Simulation summary

Crystal	Symmetry	System	Method	Remark	Result	experimental value
arsenopyrite (iron arsenic sulfide)	-	biaxially strained by -4.5% in the (100) plane, cell otherwise fixed	GGA-PBE	doubtful	mh* (harmonic average over directions) 1.171 m_0; energy difference ΔE with respect to the unstrained lattice 85.35 meV/atom; avg. in-plane stress (+ = tension) -23.34 GPa	-
ordered Hg0.4Mg0.6S0.8Se0.2	R3m	-	TPSS	-	mh* (harmonic average over directions) 0.254 m_0	-
SnGeS2	Pm	-	GGA-PBEsol	-	mh* (harmonic average over directions) 0.245 m_0; GH 26.24 GPa; Young's modulus (Voigt–Reuss–Hill average) 65.97 GPa; ν (Hill average) 0.257; longitudinal wave velocity of the polycrystalline aggregate 4.007 km/s	-
8H-zinc sulphide	-	-	BLYP+D3	-	mh* (harmonic average over directions) 0.407 m_0	ZnS (phase not stated): hole mass = 0.57 m_e (average weighted mass)
ordered ZnGa0.5Al1.5O4	Cm	biaxially strained by -3% in the (010) plane	DFT-LDA	doubtful	mh* (harmonic average over directions) 1.560 m_0	-
PdZnP4	Pc	uniaxial strain ε = -2% along [001]	GGA-PBE	-	mh* (harmonic average over directions) 0.571 m_0	-
ordered Ta0.75Nb0.25NO	Cm	biaxially strained by +2% in the (001) plane	mBJ	doubtful	mh* (harmonic average over directions) 1.517 m_0	-
CdGe2I6	P-3m1	-	rev-vdW-DF2	-	mh* (harmonic average over directions) 1.147 m_0	-
GeSc2SeTe3	Imm2	-	GGA-PBE	-	mh* (harmonic average over directions) 0.407 m_0	-
ordered Mg0.5Zn0.5O	P3m1	uniaxial strain ε = -2.25% along [11-20]	PBE+D3	-	mh* (harmonic average over directions) 0.845 m_0	-
Zn2SO4	P2/c	-	DFT-LDA	-	mh* (harmonic average over directions) 0.625 m_0	-
Na6SiWO8	P2	biaxially strained by -1% in the (100) plane	DFT-LDA	doubtful	mh* (harmonic average over directions) 2.737 m_0	-
ordered Cd0.5Zn0.5Se0.5Te0.5	P3m1	biaxially strained by +2.25% in the (11-20) plane	PBE+D3(BJ)	-	mh* (harmonic average over directions) 0.169 m_0; energy difference ΔE with respect to the unstrained lattice 7.168 meV/atom; avg. in-plane stress (+ = tension) 1.821 GPa	-
LiPb2O6I	Fm-3m	-	GGA-PBE	doubtful	mh* (harmonic average over directions) 1.765 m_0	-
PbSnBr6	R3	-	r²SCAN+D3(BJ)	-	mh* (harmonic average over directions) 1.615 m_0	-
ordered In0.2Al0.8As0.8Sb0.2	Imm2	uniaxial strain ε = -2.4% along [100]	DFT-LDA	-	mh* (harmonic average over directions) 0.179 m_0; energy difference ΔE with respect to the unstrained lattice 4.412 meV/atom; applied uniaxial stress (σ > 0 for tension) -2.396 GPa	-